AuGaSeTe (11-20) surface (R3m), 8.6 Å thick / GGA-PBEsol / E_surf: 0.14 J m-2
face-centered cubic Au (001) surface, 6.1 Å thick / optB88-vdW / E_surf: 1.14 J m-2; vs measured: Au (Fm-3m): mean surface energy 1.35 J/m² (solid-vapor)
TaNbAs2 (010) surface (Imm2), 3.4 Å thick / PET-MAD-S 1.6 (machine-learned potential) / E_surf: 1.81 J m-2
In4GaSb5 (R3m), (11-20) surface, 9.3 Å film / GGA-PBE / E_surf: 0.34 J m-2
HfTiO4 (P21/m), (010) surface, 5.8 Å film / GGA-PBEsol / E_surf: 0.43 J m-2
CaMnSi (P4/nmm), (100) surface, 7.9 Å film / DFT-LDA (remark: doubtful: it includes the strain energy of another functional's geometry) / E_surf: 1.34 J m-2
Zr2Ti2VN5 (010) surface (Imm2), 6.5 Å thick / PET-OMat-S (machine-learned potential) / E_surf: 1.05 J m-2
LaYAl6 (11-20) surface (P-6m2), 6.4 Å thick / GGA-PBEsol / E_surf: 1.34 J m-2
IrCo5 (Cmmm), (010) surface, 5.3 Å film / MACE-MPA-0 (machine-learned potential) / E_surf: 2.70 J m-2
HfZrN2 (010) surface (C2/m), 4.8 Å thick / SevenNet-l3i5 (machine-learned potential) / E_surf: 2.18 J m-2
Sn5C4Ge (11-20) surface (R3m), 7.5 Å thick / GGA-PBEsol / E_surf: 1.17 J m-2
α′-CoFe (110) surface, 8.0 Å thick / PET-OMat-S (machine-learned potential) / E_surf: 2.31 J m-2
zinc blende InSb (110) surface, 9.3 Å thick / r2SCAN meta-GGA / E_surf: 0.43 J m-2
BiAs (100) surface (C2/m), 3.6 Å thick / GGA-PBEsol / E_surf: 0.28 J m-2
In2Ga2AlAs5 (010) surface (Cm), 4.1 Å thick / SevenNet-l3i5 (machine-learned potential) / E_surf: 0.43 J m-2
Fe3CoPdNi (Amm2), (010) surface, 3.7 Å film / EAM (force field) / E_surf: 1.74 J m-2
TiIrSi2 (001) surface (P2_1/m), 12.0 Å thick / GGA-PBEsol / E_surf: 2.11 J m-2
TiSiC2 (11-20) surface (P3m1), 9.7 Å thick / GGA-PBE (remark: doubtful: it includes the strain energy of another functional's geometry) / E_surf: 1.82 J m-2
ilmenite MgSnO3 (0001) surface, 9.3 Å thick / GGA-PBE (remark: doubtful: it includes the strain energy of another functional's geometry) / E_surf: 0.99 J m-2
CoNi2Si6 (11-20) surface (P-3m1), 7.6 Å thick / PET-OMat-S (machine-learned potential) / E_surf: 1.37 J m-2
GeSiO4 (001) surface (C2), 12.7 Å thick / GGA-PBE (remark: doubtful: it includes the strain energy of another functional's geometry) / E_surf: 1.23 J m-2
β-MoB (001) surface, 4.6 Å thick / GGA-PBEsol / E_surf: 3.81 J m-2
Ca2SnO4 (010) surface (Pbam), 14.5 Å thick / GGA-PBEsol / E_surf: 1.33 J m-2
HfWO4 (100) surface (P-1), 10.0 Å thick / GGA-PBE / E_surf: 1.65 J m-2